GaAl2N3 [Cmc21], neutral N vacancy (next to 4 Al), 24-atom cell
functional: PBE
average outward breathing displacement of the defect's nearest neighbours: -0.018 angstrom
largest atomic shift in the host crystal: 0.046 angstrom

Hg2Zn2S3Se [P3m1], neutral Zn vacancy (site 2 of 2), 32-atom cell
functional: PBEsol
average outward breathing displacement of the defect's nearest neighbours: -0.061 angstrom
largest atomic shift in the host crystal: 0.288 angstrom

Zn3InGaO6 [R3m, #160], neutral point defect Va_O (site 5 of 6), cell size N_atoms = 33
functional: PBEsol
average outward breathing displacement of the defect's nearest neighbours: -0.113 angstrom
largest atomic shift in the host crystal: 0.277 angstrom

cubic sodium antimonate [Fd-3m, #227], neutral point defect Va_Sb, cell size N_atoms = 40
functional: PBE
average outward breathing displacement of the defect's nearest neighbours: 0.278 angstrom
largest atomic shift in the host crystal: 0.522 angstrom